First-principles data

When an O atom (neighbours Ga at 1.83 Å (which has 4 O), In at 2.13 Å (5 O), In at 2.13 Å (5 O)) in low-density amorphous structure of InGaZnO$_4$ at 5.53 grams per cubic centimetre (pristine, quenched model 4) is calculated with r²SCAN ΔSCF (remark: not checked against measurements; a learned potential made the glass), the O 1s BE shift vs. mean O BE of the defect-free film is -0.36 eV.
We ran r²SCAN ΔSCF on r²SCAN+rVV10 geometries on an O atom (bonded to H and C, and to Si of the surface) of intact adsorbed BuOH on dehydrated amorphous SiO$_2$ with strained, exposed Si sites and 1.4 free OH/nm² (surface coverage 0.69 nm⁻²) (remark: not checked against measurements; one small patch, and a learned potential made the glass; the surface is metastable, as it has a lower form) and found that its core-level O 1s binding-energy shift (relative to O bonded to H and C in gaseous BuOH) is 2.39 eV, its initial-state part of the O 1s shift (relative to O bonded to H and C in gaseous BuOH) is 3.63 eV and its final-state (screening) part of the O 1s shift (relative to O bonded to H and C in gaseous BuOH) is -1.24 eV.